formula & symmetry & method & remark & net moment [μB per atom] \\
\hline
Mg$_{4}$K$_{3}$H$_{12}$ & Im$\bar{3}$m & r2SCAN & - & 0.0 \\
Ag$_{3}$CsS$_{2}$ & P$\bar{3}$m1 & HSEsol & - & 0.0 \\
Ce2CoIn8 & P4/mmm & r2SCAN & - & 0.0 \\
Ag$_{3}$Ba$_{2}$O$_{4}$Br$_{2}$ & I4/mmm & r2SCAN & - & 0.0 \\
EuOBr & P4/nmm & r2SCAN+rVV10 & the magnetic order is undecided & 2.0 \\
Tl3BO3 & P63/m & r2SCAN+rVV10 & - & 0.0 \\
Ca(OH)$_{2}$·H$_{2}$O & Cmc2$_{1}$ & r2SCAN+D3 & - & 0.0 \\
Al$_{12}$Mg$_{12}$Na$_{5}$ & I$\bar{4}$3m & PBEsol & - & 0.0 \\